Simulation summary

Crystal & Space group & experimental value & Method & Result \\
\hline
FeB3 & P-6m2 & - & r2SCAN meta-GGA & crystallographic density D$_{x}$ 4.96 g/cc; energy above the lowest-energy combination of other phases 66 meV per atom; cohesive energy of the solid 5.88 eV/atom; electronic DOS g(E$_{F}$) 0.31 per eV per atom \\
MoSi$_{2}$O$_{7}$ & No. 8 & - & r2SCAN+U & crystallographic density D$_{x}$ 2.81 g/cc; energy above the lowest-energy combination of other phases 46 meV per atom \\
TaNbB$_{4}$ & No. 191 & - & r2SCAN meta-GGA & crystallographic density D$_{x}$ 9.56 g/cc; energy above the lowest-energy combination of other phases 35 meV per atom; cohesive energy of the solid 7.21 eV/atom; electronic DOS g(E$_{F}$) 0.32 per eV per atom \\
Cs$_{2}$Pt$_{4}$Ge$_{3}$Si & No. 62 & - & r2SCAN meta-GGA & crystallographic density D$_{x}$ 8.25 g/cc; energy above the lowest-energy combination of other phases 17 meV per atom; cohesive energy of the solid 4.57 eV/atom; electronic DOS g(E$_{F}$) 0.21 per eV per atom \\
GdIn$_{23}$As$_{8}$Se$_{24}$ & No. 8 & - & r2SCAN+rVV10 & crystallographic density D$_{x}$ 5.34 g/cc; energy above the lowest-energy combination of other phases 48 meV per atom; cohesive energy of the solid 3.36 eV/atom \\
Sc2Ta3Hg2C4 & P-3m1 & - & r2SCAN meta-GGA & crystallographic density D$_{x}$ 11.51 g/cc; energy above the lowest-energy combination of other phases 12 meV per atom; cohesive energy of the solid 6.43 eV/atom; electronic DOS g(E$_{F}$) 0.50 per eV per atom \\
Zn$_{2}$WO$_{4}$ & No. 15 & - & r2SCAN+U & crystallographic density D$_{x}$ 6.71 g/cc; energy above the lowest-energy combination of other phases 133 meV per atom \\
Mo$_{11}$TcGe$_{12}$Si$_{12}$ & No. 38 & - & r2SCAN meta-GGA & crystallographic density D$_{x}$ 7.70 g/cc; energy above the lowest-energy combination of other phases 67 meV per atom; cohesive energy of the solid 5.00 eV/atom; electronic DOS g(E$_{F}$) 0.15 per eV per atom \\
Mg$_{4}$Ti$_{7}$N$_{12}$ & No. 5 & - & r2SCAN meta-GGA & crystallographic density D$_{x}$ 4.32 g/cc; energy above the lowest-energy combination of other phases 36 meV per atom; cohesive energy of the solid 5.79 eV/atom \\
CuNi$_{2}$SnTe$_{2}$ & No. 194 & - & r2SCAN meta-GGA & crystallographic density D$_{x}$ 8.20 g/cc; cohesive energy of the solid 3.61 eV/atom; electronic DOS g(E$_{F}$) 0.395 per eV per atom \\
YRh$_{2}$As & No. 62 & - & r2SCAN+rVV10 & crystallographic density D$_{x}$ 8.97 g/cc; energy above the lowest-energy combination of other phases 33 meV per atom; cohesive energy of the solid 5.73 eV/atom; electronic DOS g(E$_{F}$) 0.60 per eV per atom \\
Ir$_{3}$Si & No. 140 & density = 18.511 g/cm³ (X-ray) & BEEF-vdW & crystallographic density D$_{x}$ 17.84 g/cc; electronic DOS g(E$_{F}$) 0.66 per eV per atom \\
Li$_{4}$Zn$_{2}$InSbS$_{8}$ & No. 16 & - & r2SCAN+rVV10 & crystallographic density D$_{x}$ 3.21 g/cc; energy above the lowest-energy combination of other phases 15 meV per atom; cohesive energy of the solid 3.49 eV/atom \\
NiSn & No. 63 & - & r2SCAN meta-GGA & crystallographic density D$_{x}$ 9.12 g/cc; energy above the lowest-energy combination of other phases 112 meV per atom; cohesive energy of the solid 4.05 eV/atom; electronic DOS g(E$_{F}$) 0.46 per eV per atom \\
Y$_{3}$BiO$_{6}$ & No. 206 & - & GGA-PBEsol & crystallographic density D$_{x}$ 6.24 g/cc; energy above the lowest-energy combination of other phases 20 meV per atom \\
PbI2 & Pnnm & PbI2 (P-3m1): density = 6.16 g/cm³ (specific gravity), cohesive energy = 2.02 eV per atom (heats of formation) & r2SCAN+rVV10 & crystallographic density D$_{x}$ 5.84 g/cc; energy above the lowest-energy combination of other phases 42 meV per atom; cohesive energy of the solid 2.69 eV/atom \\
GdAl$_{23}$Si$_{6}$O$_{48}$ & No. 6 & - & r2SCAN meta-GGA & crystallographic density D$_{x}$ 3.74 g/cc; energy above the lowest-energy combination of other phases 100 meV per atom; cohesive energy of the solid 6.38 eV/atom \\
ZrSnGe & No. 129 & - & r2SCAN meta-GGA & crystallographic density D$_{x}$ 7.29 g/cc; energy above the lowest-energy combination of other phases 191 meV per atom; cohesive energy of the solid 4.65 eV/atom; electronic DOS g(E$_{F}$) 0.58 per eV per atom \\
LiCa$_{3}$CuO$_{6}$ & No. 167 & - & r2SCAN meta-GGA & crystallographic density D$_{x}$ 3.85 g/cc; energy above the lowest-energy combination of other phases 63 meV per atom; cohesive energy of the solid 4.78 eV/atom \\
WSiO5 & P4/n & - & r2SCAN meta-GGA & crystallographic density D$_{x}$ 5.77 g/cc; energy above the lowest-energy combination of other phases 25 meV per atom; cohesive energy of the solid 6.43 eV/atom \\
Y$_{2}$O$_{2}$(CO$_{3}$) & No. 15 & - & r2SCAN meta-GGA & crystallographic density D$_{x}$ 4.62 g/cc; energy above the lowest-energy combination of other phases -58 meV per atom; cohesive energy of the solid 6.85 eV/atom \\
MgSb2S4 & Pnma & - & r2SCAN meta-GGA & crystallographic density D$_{x}$ 4.01 g/cc; energy above the lowest-energy combination of other phases 16 meV per atom; cohesive energy of the solid 3.35 eV/atom \\
NaBiO$_{3}$ & No. 62 & NaBiO3 (R-3): density = 6.5 g/cm³ (given as relative density) & r2SCAN meta-GGA & crystallographic density D$_{x}$ 7.20 g/cc; energy above the lowest-energy combination of other phases 33 meV per atom; cohesive energy of the solid 3.62 eV/atom \\
Sc$_{23}$TaSe$_{24}$S$_{24}$ & No. 1 & - & r2SCAN meta-GGA & crystallographic density D$_{x}$ 4.22 g/cc; energy above the lowest-energy combination of other phases 88 meV per atom; cohesive energy of the solid 4.88 eV/atom; electronic DOS g(E$_{F}$) 0.08 per eV per atom \\
Th7Sb6F10 & P-6 & - & r2SCAN meta-GGA & crystallographic density D$_{x}$ 8.46 g/cc; energy above the lowest-energy combination of other phases 87 meV per atom; cohesive energy of the solid 5.69 eV/atom \\
BaZnSi$_{3}$P$_{4}$ & No. 11 & - & vdW-DF-cx & crystallographic density D$_{x}$ 3.28 g/cc; energy above the lowest-energy combination of other phases 67 meV per atom \\
MgZnS$_{2}$ & No. 122 & - & r2SCAN meta-GGA & crystallographic density D$_{x}$ 3.03 g/cc; energy above the lowest-energy combination of other phases 27 meV per atom; cohesive energy of the solid 3.58 eV/atom \\
K$_{2}$Ba$_{5}$F$_{12}$ & No. 166 & - & r2SCAN+rVV10 & crystallographic density D$_{x}$ 4.32 g/cc; energy above the lowest-energy combination of other phases 25 meV per atom; cohesive energy of the solid 5.18 eV/atom \\
LaSi & No. 63 & LaSi (orthorhombic, Pnma): density = 5.386 g/cm³ (X-ray density) & r2SCAN meta-GGA & crystallographic density D$_{x}$ 5.37 g/cc; energy above the lowest-energy combination of other phases -33 meV per atom; cohesive energy of the solid 5.11 eV/atom; electronic DOS g(E$_{F}$) 0.75 per eV per atom \\
SiBAsO$_{6}$ & No. 4 & - & r2SCAN+rVV10 & crystallographic density D$_{x}$ 3.24 g/cc; energy above the lowest-energy combination of other phases 25 meV per atom; cohesive energy of the solid 5.67 eV/atom \\
Y$_{5}$TaWO$_{12}$ & No. 2 & - & r2SCAN meta-GGA & crystallographic density D$_{x}$ 6.54 g/cc; energy above the lowest-energy combination of other phases 44 meV per atom; cohesive energy of the solid 7.22 eV/atom \\
Ag$_{15}$ZnGeP$_{15}$N$_{32}$ & No. 82 & - & r2SCANh & crystallographic density D$_{x}$ 6.30 g/cc; energy above the lowest-energy combination of other phases 123 meV per atom \\